First-principles data

CuPtK5O2 (P4/mmm, tetragonal) (using the K5PtAuO2 cell parameters) was studied in DFT-PBEsol, where its compression modulus equals 24 GPa.
Rb2PdPtO4 (Amm2) was studied in OFR2 (remark: doubtful: it includes the strain energy of another functional's geometry), where its formation energy equals -0.96 eV atom⁻¹.
Within hybrid DFT (HSE06), RuLa5Se4 (I4/m, tetragonal) is found to have a cell volume per atom of 28.6 Å^3/atom.
Within PET-OMat-S (machine-learned potential), NbLi3O4 (I-42m, tetragonal) (using the Li3VO4 cell parameters) is found to have a compression modulus of 83 GPa.
HfMnSb (P4/nmm) (on the lattice of TiMnSb) was studied in DFT (r2SCAN), where its average DOS within approximately ±0.2 eV of the Fermi level equals 0.532 states/eV per atom.
Within hybrid DFT (HSE06), CdCu2GeSe2Te2 (Fmm2, orthorhombic) ([100] axis strained uniaxially by -1.6%) (remark: doubtful) is found to have a calculated VBM–CBM gap of 0.59 eV.
Zn4Mg3Se7 (R3m, rhombohedral) was studied in hybrid DFT (HSE06), where its cell volume per atom equals 24.5 Å^3/atom.
IrCaNaH6 (P4_2/mmc, tetragonal) was studied in DFT-PBEsol (remark: doubtful), where its average electron effective mass equals 0.53 mₑ.